First-principles data

- ordered In0.8Al0.2As (Cm, monoclinic), (010) slab, 8.6 Å thin film: GGA-PBE ionisation energy 5.0 eV